Cd2TeSe (P-4m2), V substituting for Cd, 1 in 16
functional: DFT (r2SCAN)
total spin moment per cell: 3 μB
maximum spin magnetic moment on a single atom: 2.435 μB

MgF2 (Pa-3), Cu substituting for Mg, 25% Cu
functional: DFT-PBE
total spin moment per cell: 1 μB
maximum spin magnetic moment on a single atom: 0.747 μB